Calculated properties

When Si(i)^× in orthorhombic GeSi5 in Imm2 (Si-rich environment, 30 atoms per supercell) is calculated with DFT-PBEsol, the defect formation energy is 3.30 eV.
When V(Mg)^× in rhombohedral Mg2InGa3O8 in R-3m (28-atom simulation cell, with respect to the elemental phases) is calculated with DFT (LDA) (remark: doubtful: it includes the strain energy of another functional's geometry), the defect formation energy is 9.40 eV.
We ran DFT-PBEsol on Pt(Ca)^× in cubic CaPt3O4 in Pm-3n (32-atom simulation cell, with respect to the elemental phases) (remark: doubtful: it includes the strain energy of another functional's geometry) and found that its defect formation energy is 9.33 eV.
When V(Nb)^× (next to 3 C and 3 N) in trigonal Nb2WCN2 in P3m1 (24-atom simulation cell, with respect to the elemental phases) is calculated with DFT-PBE, the defect formation energy is 4.09 eV.
When V(Ge)^× in cubic Ge3N4 in I-43d (N-rich environment, 28 atoms per supercell) is calculated with revPBE+D3(BJ) (remark: doubtful: it includes the strain energy of another functional's geometry), the defect formation energy is 7.68 eV.
We ran MACE-MPA-0 (machine-learned potential) on S(i)^× in hexagonal Hf2S in P6_3/mmc (S-rich environment, 24 atoms per supercell) and found that its defect formation energy is -1.39 eV.
We ran PET-OMat-S+D3(BJ) (machine-learned potential) on V(Si)^× (site 2 of 3) in trigonal SnSi3C4 in P3m1 (-1.5% biaxial strain in the (0001) plane of the ordered structure, 32-atom supercell, referenced to the pure elements) and found that its defect formation energy is 7.25 eV.
We ran DFT-PBEsol on H(i)^× in cubic KSrNbPO6 in F-43m (40-atom simulation cell, with respect to the elemental phases) and found that its defect formation energy is 1.68 eV.